DFT results

Task: estimate the r2SCAN result for Sc2Mn2Ni3Rh (Fmmm).
Answer: mean separation ⟨d⟩ between nickel and its 8 closest neighbors 2.653 Å